## Sr2AlIrS5 (Pnma)
DFT (r2SCAN) results
magnetization M: 0.00 Bohr magnetons per atom

## Bi2CoO5 (P21/c, monoclinic)
r2SCAN+U+rVV10 results
magnetization M: 0.00 Bohr magnetons per atom

## Cu3HgS8 (R-3, rhombohedral)
r2SCAN+rVV10 results
magnetization M: 0.00 Bohr magnetons per atom

## Ta6GeBi (F4132)
DFT (r2SCAN) results
magnetization M: 0.00 Bohr magnetons per atom

## CaBi(PO4)Cl2 (P-1, triclinic)
r2SCAN+rVV10 results
magnetization M: 0.00 Bohr magnetons per atom

## Sc2SnSe5 (P-1, triclinic)
r2SCAN+rVV10 results
magnetization M: 0.00 Bohr magnetons per atom

## Mn4CoGe (P42/mmc, tetragonal)
DFT (r2SCAN) results
magnetization M: 0.00 Bohr magnetons per atom

## Ca5CAs2 (P21/c)
DFT (r2SCAN) results
magnetization M: 0.00 Bohr magnetons per atom